Computed values

compound & space group & system & method & remark & result \\
\hline
quartz-type GeO$_2$ & - & yttrium on the germanium site, charge 0, spin 1/2, about C1 symmetry, nucleus: Ge with 4 O at 1.73 to 1.81 Å, 1.81 Å from the atom with the most spin & HSE06 hybrid DFT & a lower, rearranged state exists & quadrupole coupling eQVzz/h of ⁷³Ge -19.7 MHz; field-gradient asymmetry η 0.67; net spin on the atom (in its Voronoi cell) -0.008 electrons; net s spin on the atom (in its PAW sphere) -0.006 electrons; net p spin on the atom (in its PAW sphere) -0.014 electrons; net d spin on the atom (in its PAW sphere) 0.005 electrons \\
amorphous oxide of In and Ga in the atomic ratio 1:1 & - & Ga atom (with a share of the trapped electrons; neighbours O at 1.89, 1.89, 2.02 and 2.16 Å; nearest metal In at 2.72 Å; 1.71 Å from the defect) at an O vacancy holding one H (charge -1; as H on metal; the missing O was bonded to 1 In and 3 Ga; nearest metals In at 1.5 Å, Ga at 1.7 Å, Ga at 2.1 Å, Ga at 2.7 Å and Ga at 3.0 Å) & HSE06 on r²SCAN geometries & such values missed their lab check; a learned potential made the glass; metals trap two of the electrons, and in HSE06 such forms are almost never as stable as charge +1; includes a lasting rearrangement of the glass & quadrupole coupling C_Q of ⁷¹Ga -18.3 MHz; field-gradient asymmetry η 0.70 \\
amorphous oxide of In and Zn in the atomic ratio 2:1 & - & O atom (bonded to 4 In; 2.74 Å from the defect) at interstitial H (charge -1; as H on metal; nearest metals In at 1.9 Å, In at 2.0 Å, Zn at 2.9 Å, In at 3.1 Å and In at 3.1 Å) & LAK on r²SCAN geometries & such values missed their lab check; a learned potential made the glass; usually not the lowest form at this charge & quadrupole coupling C_Q of ¹⁷O 1.67 MHz \\
SiHMe3 adsorbed on aminated monoclinic HfO2(001), with 3.8 bridging NH2 and 3.8 bridging OH per nm² & - & molecular adsorption, coverage 0.95 nm⁻² & r²SCAN+rVV10 & the surface is metastable, as it has a lower form & net Bader charge on the adsorbate 0.03 e; vacuum level shift on adsorption -0.39 eV \\
HfC & Fm$\bar{3}$m & chromium hopping between interstitial positions & r2SCAN meta-GGA & not checked against measurements & migration barrier (in all three dimensions) 1.50 eV; solution energy at the highest saddle (against bulk Cr) 8.60 eV \\
AlN & - & complex formed by sulfur on the nitrogen site and scandium on the aluminum site, charge-state-specific ground-state geometry & r2SCAN meta-GGA & not checked against measurements & transition level above valence band (+1/0) 4.30 eV; pressure coefficient of the transition level's height above the valence band (+1/0) 7 meV/GPa; pressure coefficient of the transition level's depth below the conduction band (+1/0) 35 meV/GPa \\
InGaZnO4 (R3m) with Tl on 11.1% of the Zn sites (1.4×10²¹ cm⁻³) & - & crystal with Ga and Zn in separate layers, periodic array of neutral dopants, at the undoped r2SCAN lattice, no spin-orbit coupling & HSE06 on r²SCAN geometries & this method missed its lab check & rise of the absorption edge (undoped host with as many electrons in rigid bands) 1.341 eV; optical effective mass (undoped host with as many electrons in rigid bands) 0.455 m_e; unscreened plasma energy (undoped host with as many electrons in rigid bands) 2.03 eV \\
Si & - & complex formed by a bismuth substitutional and nitrogen in an interstitial position, charge +1, spin 1/2, about Cs symmetry, nucleus: Bi with 4 Si at 2.64 to 2.77 Å, part of the defect, 3.38 Å from the atom with the most spin & DD-PBE0 on HSE06 geometries & sensitive to the k-mesh & net spin on the atom (in its Voronoi cell) 0.062 electrons \\